Simulation summary

amorphous 1:4:1 indium-gallium-zinc oxide, O atom (bonded to 2 Ga and 1 Zn; 3.72 Å from the defect) at interstitial H (charge -1; as a hydroxyl; nearest metals Zn at 2.4 Å, Ga at 2.4 Å, Ga at 2.4 Å, Ga at 2.5 Å and Ga at 2.7 Å) / LAK on r2SCAN geometries (remark: such values missed their lab check; a learned potential made the glass; metals trap two of the electrons, and in HSE06 such forms are almost never as stable as charge +1; includes a lasting rearrangement of the glass) / electric quadrupole coupling constant C_Q of the O-17 nucleus 4.48 MHz
amorphous In-Ga-Zn oxide (In:Ga:Zn = 3:1:1), O atom (bonded to 2 In, 1 Ga and 1 Zn; 3.00 Å from the defect) at interstitial H (charge +1; as a hydroxyl; nearest metals In at 2.6 Å, Ga at 2.7 Å, In at 2.7 Å, In at 2.9 Å and In at 3.0 Å) / HSE06 on r2SCAN geometries (remark: such values missed their lab check; a learned potential made the glass) / electric quadrupole coupling constant C_Q of the O-17 nucleus -2.18 MHz
amorphous In-Ga-O with In:Ga = 3:1, O atom (bonded to 3 In and 1 Ga; to 2 In and 2 Ga without the defect; 3.52 Å from the defect) at an O vacancy (charge +2; the missing O was bonded to 2 In and 2 Ga; nearest metals Ga at 2.3 Å, In at 2.3 Å, Ga at 2.4 Å, In at 2.6 Å and Ga at 3.4 Å) / r²SCAN (remark: such values missed their lab check; a learned potential made the glass; includes a lasting rearrangement of the glass; the sign means little, as η is near 1) / electric quadrupole coupling constant C_Q of the O-17 nucleus -2.54 MHz / EFG tensor asymmetry 0.98
am-Ga2O3, O atom (bonded to 3 Ga at 1.86 to 1.90 Å) (the 2nd highest in coupling of 4 such), defect-free quenched configuration #7 / HSE06 on r2SCAN geometries (remark: such values missed their lab check; a learned potential made the glass) / electric quadrupole coupling constant C_Q of the O-17 nucleus 6.20 MHz
amorphous In-Zn-O with In:Zn = 5:1, O atom (bonded to 3 In at 2.09 to 2.19 Å) (the higher in coupling of 2 such), defect-free quenched configuration #7 / HSE06 on r2SCAN geometries (remark: such values missed their lab check; a learned potential made the glass) / electric quadrupole coupling constant C_Q of the O-17 nucleus 3.86 MHz
amorphous In-Zn-O with In:Zn = 1:2, O atom (bonded to 2 In and 2 Zn; 3.89 Å from the defect) at an O vacancy holding one H (charge +1; as H on metal; the missing O was bonded to 1 In and 3 Zn; nearest metals Zn at 1.7 Å, In at 1.9 Å, Zn at 2.2 Å, Zn at 2.7 Å and In at 3.3 Å) / HSE06 on r2SCAN geometries (remark: such values missed their lab check; a learned potential made the glass) / electric quadrupole coupling constant C_Q of the O-17 nucleus -3.41 MHz
amorphous In-Zn oxide (In:Zn = 1:3), O atom (bonded to 1 In and 3 Zn; 3.24 Å from the defect) at an O vacancy (charge 0; the missing O was bonded to 4 Zn; nearest metals Zn at 1.6 Å, Zn at 1.8 Å, Zn at 1.9 Å, Zn at 2.1 Å and Zn at 3.5 Å) / LAK on r2SCAN geometries (remark: such values missed their lab check; a learned potential made the glass) / electric quadrupole coupling constant C_Q of the O-17 nucleus 2.49 MHz
amorphous Ga-Zn-O with Ga:Zn = 5:1, O atom (bonded to 2 Ga and 1 Zn; 2.30 Å from the defect) at an O vacancy with one H 4.0 Å away (charge +1; as H on metal; the missing O was bonded to 3 Ga; the metals nearest to the vacant site are Ga at 1.7 Å, Ga at 2.1 Å, Ga at 2.4 Å, Ga at 3.0 Å and Ga at 3.4 Å) / HSE06 on r2SCAN geometries (remark: such values missed their lab check; a learned potential made the glass; includes a lasting rearrangement of the glass) / electric quadrupole coupling constant C_Q of the O-17 nucleus 6.42 MHz
amorphous In-Ga-Zn oxide (In:Ga:Zn = 5:1:6), O atom (bonded to 2 In and 2 Zn; 3.92 Å from the defect) at interstitial H (charge -1; as H on metal; nearest metals Zn at 1.7 Å, In at 1.9 Å, Zn at 2.2 Å, Zn at 3.3 Å and In at 3.5 Å) / r²SCAN (remark: such values missed their lab check; a learned potential made the glass; usually not the lowest form at this charge) / electric quadrupole coupling constant C_Q of the O-17 nucleus -3.16 MHz / EFG tensor asymmetry 0.44
amorphous Ga-Zn oxide (Ga:Zn = 1:2), O atom (bonded to 2 Ga and 1 Zn at 1.83 to 2.00 Å) (the lower in coupling of 2 such), defect-free, quenched sample 4 / HSE06 on r2SCAN geometries (remark: such values missed their lab check; a learned potential made the glass) / electric quadrupole coupling constant C_Q of the O-17 nucleus 4.56 MHz
amorphous 3:1:2 indium-gallium-zinc oxide, O atom (bonded to 3 In and 1 Zn; to 4 In and 1 Zn without the defect; 3.67 Å from the defect) at interstitial H (charge +1; as a hydroxyl; nearest metals Ga at 2.3 Å, In at 2.7 Å, In at 2.7 Å, In at 2.9 Å and In at 2.9 Å) / r²SCAN (remark: such values missed their lab check; a learned potential made the glass; includes a lasting rearrangement of the glass) / electric quadrupole coupling constant C_Q of the O-17 nucleus 2.51 MHz / EFG tensor asymmetry 0.47
amorphous Ga-Zn oxide (Ga:Zn = 1:5), O atom (bonded to 2 Ga and 1 Zn at 1.82 to 2.05 Å), defect-free, quenched sample 4 / r²SCAN (remark: such values missed their lab check; a learned potential made the glass) / electric quadrupole coupling constant C_Q of the O-17 nucleus 5.30 MHz / EFG tensor asymmetry 0.57
amorphous In-Zn-O with In:Zn = 1:5, O atom (bonded to 1 In and 3 Zn; 2.90 Å from the defect) at an O vacancy (charge +2; the missing O was bonded to 1 In and 3 Zn; nearest metals Zn at 1.7 Å, Zn at 1.9 Å, Zn at 2.5 Å, In at 2.7 Å and Zn at 3.3 Å) / HSE06 on r2SCAN geometries (remark: such values missed their lab check; a learned potential made the glass; includes a lasting rearrangement of the glass; the sign means little, as η is near 1) / electric quadrupole coupling constant C_Q of the O-17 nucleus 2.03 MHz
amorphous Ga-Zn-O with Ga:Zn = 1:1, O atom (bonded to 1 Ga and 2 Zn at 1.81 to 2.02 Å), defect-free quenched configuration #3 / r²SCAN (remark: such values missed their lab check; a learned potential made the glass) / electric quadrupole coupling constant C_Q of the O-17 nucleus 3.36 MHz / EFG tensor asymmetry 0.72
amorphous In-Zn-O with In:Zn = 1:1, O atom (bonded to 3 In and 1 Zn; 3.96 Å from the defect) at interstitial H (charge +1; as a hydroxyl; nearest metals In at 2.6 Å, In at 2.6 Å, In at 2.8 Å, Zn at 2.9 Å and Zn at 3.1 Å) / HSE06 on r2SCAN geometries (remark: such values missed their lab check; a learned potential made the glass) / electric quadrupole coupling constant C_Q of the O-17 nucleus 2.81 MHz
amorphous In-Ga-O with In:Ga = 2:1, O atom (bonded to 1 In and 2 Ga; 3.21 Å from the defect) at interstitial H (charge -1; as a hydroxyl; nearest metals In at 2.6 Å, In at 2.6 Å, In at 2.8 Å, In at 2.9 Å and In at 3.3 Å) / LAK on r2SCAN geometries (remark: such values missed their lab check; a learned potential made the glass; metals trap two of the electrons, and in HSE06 such forms are almost never as stable as charge +1) / electric quadrupole coupling constant C_Q of the O-17 nucleus 4.51 MHz